DFT results

According to rev-vdW-DF2, O3(ads) on clean Ru(10-10) (coverage 1.09 per nm², intact) (remark: at best metastable, as a reacted form is lower in r2SCAN+rVV10) has a shortest O-Ru bond length between adsorbate and surface of 1.90 angstrom.